DFT results

Formula & Space group & Functional & Remark & Magnetic moment [Bohr magnetons per atom] \\
\hline
CrVO4-type GaPO4 & Cmcm & r2SCAN+U & - & 0.00 \\
Ca$_6$TiO$_8$ & Fm-3m & r2SCANh & - & 0.00 \\
Cs$_3$BP$_2$ & C2/c & r²SCAN & - & 0.00 \\
Ba$_3$Pt$_4$As$_4$ & Immm & r²SCAN & - & 0.00 \\
Na$_4$AgF$_5$ & Immm & r²SCAN & - & 0.00 \\
HgGa$_2$Se$_3$ & C2/m & r²SCAN & - & 0.00 \\
FeAl$_3$Si$_2$ & I4cm & r²SCAN & - & 0.00 \\
La2Y2O & P4/mmm & r2SCAN+rVV10 & - & 0.00 \\
Fe$_7$Al$_3$ & C2/m & r²SCAN & - & 1.71 \\
ScGe$_3$Te$_6$ & P-1 & r2SCAN+rVV10 & - & 0.00 \\
PaRu$_2$Ga & P4/mmm & r²SCAN & - & 0.00 \\
NbSe$_3$ & P2$_1$/m & r2SCAN+rVV10 & - & 0.00 \\
SrGeSe$_2$ & P2$_1$/c & r²SCAN & - & 0.00 \\
CaPdCd$_2$ & Pnma & r²SCAN & - & 0.00 \\
PtInGe & Cmce & r²SCAN & - & 0.00 \\
Er$_5$Ir$_2$O$_{12}$ & C2/m & r²SCAN & 4f moments left out; the magnetic order is undecided & 0.16 \\
NdMoO$_4$ & P2$_1$/c & HSE & 4f moments left out & 0.00 \\
GeAs$_2$Te$_4$ & R-3m & r²SCAN & - & 0.00 \\
HfTi$_2$N$_2$ & Immm & r²SCAN & - & 0.00 \\
Ca$_2$V$_2$O$_7$ & C2/m & r²SCAN & - & 0.00 \\
perovskite TmCrO$_3$ & - & r²SCAN & 4f moments left out & 0.00 \\
chalcopyrite CdSnP2 & I-42d & r²SCAN & - & 0.00 \\
Ba$_2$TiOF$_6$ & Cc & r²SCAN & - & 0.00 \\
LuMn$_6$Sn$_6$ & P6/mmm & r²SCAN & - & 0.00 \\
Sr$_2$AuIn$_3$ & Cm & r2SCAN+rVV10 & - & 0.00 \\
GdNiO$_2$ & C2/m & r2SCAN+U & - & 0.00 \\
ZnTiV(PO$_4$)$_3$ & R3c & r2SCAN+U & the magnetic order is undecided & 0.11 \\
Ti$_4$Al$_2$CO & P-3m1 & r²SCAN & - & 0.00 \\
Sc$_2$O$_2$S & P-3m1 & r²SCAN & - & 0.00 \\
SmFeAl$_4$ & P2$_1$/m & r²SCAN & 4f moments left out & 0.00 \\
1T-SnSe$_2$ & P-3m1 & r2SCAN+rVV10 & - & 0.00 \\
Sc$_3$Al$_5$O$_{12}$ & Ia-3d & r²SCAN & - & 0.00 \\